Calculated properties

| Crystal | Symmetry | System | Theory | Result |
|---|---|---|---|---|
| intermetallic Ag₂CuSn | No. 123 | Cu_Sn×, 32-atom cell | rVV10 | electronic density of states near the Fermi level (within about 0.4 eV) 0.291 states/eV per atom |
| La5Ga2 | C2/c | - | mBEEF | electronic density of states near the Fermi level (within about 0.4 eV) 1.092 states/eV per atom |
| barium lanthanum telluride (BaLaTe₂) | No. 166 | (101̄0) surface plane, 6.7 Å film | MACE-MPA-0 (machine-learned potential) | specific surface energy 0.67 J/m² |
| niobium boride (Nb₃B₂) | No. 127 | Ga_B, 1 in 12 | r2SCAN+SOC | energy of substitution 1.74 eV |